crystal & symmetry & system & functional & remark & result \\
\hline
polar o-phase of ZrO$_2$ (Pca2_1) with Sn substituting 3.12% of the cations and 1.56% of the O sites left vacant without charge compensation & - & stress-free, one quasi-random Zr31SnO63 cell, single domain, axis 1 the long one and 3 along the polarization as counted from fluorite & r²SCAN+rVV10 & not checked against measurements & 33 component of the piezoelectric strain tensor d -2.1 pm/V; 31 component of the piezoelectric strain tensor d -2.8 pm/V; 32 component of the piezoelectric strain tensor d -3.9 pm/V; 15 component of the piezoelectric strain tensor d -3.4 pm/V; 24 component of the piezoelectric strain tensor d 8.8 pm/V; d33,f piezo coefficient of a clamped thin film (c-axis direction) -4.16 pm/V \\
tetragonal titanium trialuminide & I4/mmm & N$_\text{i}$ migration, in the slowest direction, along [001] & RPBE + harmonic transition-state theory on rescaled r²SCAN geometries and vibrations & not checked against measurements & log₁₀ D (D in m²/s) at 100 °C -27.1; log₁₀ D (D in m²/s) at 400 °C -17.2; log₁₀ D (D in m²/s) at 800 °C -12.6; diffusion activation energy Q (from the slope of the Arrhenius plot at 400 °C) 1.64 eV; log10 D$_0$ (D$_0$ in m²/s, T = 400 °C) -4.9 \\
the gas-phase silylation SiH3N(CH3)2 + SiH4 → Si2H6 + HN(CH3)2 & - & - & transition-state theory with Eckart tunneling on r²SCAN-D4//ωB97X-D3(BJ) & not checked against measurements & common logarithm of the high-pressure limiting rate coefficient in cm³ molecule⁻¹ s⁻¹ at 100 °C -35.6; common logarithm of the high-pressure limiting rate coefficient in cm³ molecule⁻¹ s⁻¹ at 200 °C -30.7; common logarithm of the high-pressure limiting rate coefficient in cm³ molecule⁻¹ s⁻¹ at 300 °C -27.5; common logarithm of the high-pressure limiting rate coefficient in cm³ molecule⁻¹ s⁻¹ at 400 °C -25.2 \\
Ni(100) slab, initially bare, with N surface coverage of 12.5 atoms per square nanometre & - & 0.96 nm² cell & r²SCAN+rVV10 & a lower structure may exist; a rebuilt layer, which a real surface needn't reach; from a provisional projection; its electronic state is in doubt; the slab may be too thin & bond-averaged N-Ni ICOHP for added N atoms with Ni coordination number 5 -3.49 eV; mean nitrogen–nickel bond order (ICOBI) for added nitrogen bound to 5 Ni 0.44 \\
OH-containing amorphous SiO$_2$ (OH/Si molar ratio 1/6, cell composition Si$_{36}$O$_{75}$H$_6$) & - & one CO2 molecule, at one cell's lowest site, centred 2.85 Å from the nearest atom of the undisturbed glass, closest contact O to H 1.96 Å & r²SCAN+rVV10 & not checked against measurements; the glass is a bond-switching model & incorporation energy E$_{inc}$ (free-gas reference, negative means bound) -0.53 eV; solution-energy zero-point correction ΔE$_{ZPE}$ 0.03 eV \\
hydroxyl-covered anatase TiO$_2$(001) with a terminal OH density of 4.7 × 10¹⁴ cm⁻² & - & Si atom (in C6H19N2Si, which has no bond to the surface; bonded to 2 N and 2 C) of reacted SiMe2(NMe2)2 (turned into C6H19N2Si (with H from the slab, with no bond to the surface)), coverage 0.78 per nm² & r²SCAN ΔSCF on r²SCAN+rVV10 geometries & not checked against measurements; the real surface's full reconstruction is left out; other products may be lower & Si 2p3/2 core-level shift (CLS) referenced to Si with 2 N and 2 C bonded neighbours in an isolated SiMe2(NMe2)2 molecule 1.47 eV; initial-state part of the Si 2p3/2 shift (relative to Si bonded to 2 N and 2 C in gaseous SiMe2(NMe2)2) 2.33 eV; final-state (screening) part of the Si 2p3/2 shift (relative to Si bonded to 2 N and 2 C in gaseous SiMe2(NMe2)2) -0.86 eV \\
Mo overlayer of adatoms on Si-terminated Mo$_3$Si(110) & - & 1.35 nm² cell & RPBE//rev-vdW-DF2 & not checked against measurements; lies above a mixture of thinner and denser layers in rev-vdW-DF2 & E$_{form}$ per adsorbate (mean, 14.8 nm⁻², μ_Mo = bulk Mo) 0.44 eV \\
free pair of neutral carbon and antimony atoms & - & lowest electronic state found, spin-unrestricted & scalar-relativistic r²SCAN & the basis may hold a barely bound electron too tightly & mean-square total spin ⟨S²⟩ at a distance of 0.15 Å 0.75 \\
otherwise hydrogen-terminated Si(001)-2×1 surface & - & reaction SnH2* → Sn* + H2(g) (elimination from an adsorbed fragment; the group's H leaves with one of its own H atoms) bridging neighbouring atoms of two dimers in one row (Si and Si), 2.36 nm² cell & r²SCAN+rVV10 & not checked against measurements & reaction energy to the separated products 0.22 eV; reaction energy (to the adsorbed products, before desorption) 0.55 eV \\
polar o-Hf$_{0.5}$Zr$_{0.5}$O$_2$ with 3.12% of the cations replaced by Mg and 1.56% of the O sites left vacant as compensation & - & (001) film at -3% biaxial strain, one quasi-random Zr16Hf15MgO63 cell & r²SCAN+rVV10 & - & cell volume per cation 32.17 Å³; mean polar off-site displacement of the anion sublattice from fluorite 0.294 angstrom; mean in-plane stress (tensile positive) -15.1 GPa \\
Ca3Ga5 & Cmcm & r2SCAN structure, axes a < b < c & PBEsol + Boltzmann transport with a constant mean free path & the same calculation in r2SCAN missed its lab check; so anisotropic that a polycrystal's value can lie far from the mean & ordinary Hall coefficient R$_0$ at 295 K in a weak field parallel to a (negative for electron-like carriers) 0.095 ×10⁻¹⁰ m³/C; ordinary R$_H$ (B ∥ b, B → 0, 295 K) 8.84 ×10⁻¹⁰ m³/C; low-field ordinary R$_H$ (295 K, H ∥ c) 8.13 ×10⁻¹⁰ m³/C; direction-averaged ordinary low-field Hall coefficient R$_H$ at 295 K (negative for electrons) 5.69 ×10⁻¹⁰ m³/C \\
hafnon (hafnium orthosilicate) & - & pair made of titanium replacing hafnium and hydrogen at an interstitial site (Ti$_\text{Hf}$–H$_\text{i}$), charge +1, C1 symmetry, atom: the defect's H, with 1 O as neighbours & r²SCAN & - & H···A distance (A = nearest acceptor faced by O–H, here O) 2.02 angstrom; D···A distance (O–H···O, nearest acceptor faced by the bond) 2.96 angstrom; θ(O-H...O) to the closest acceptor in front of the O-H bond 159 degrees \\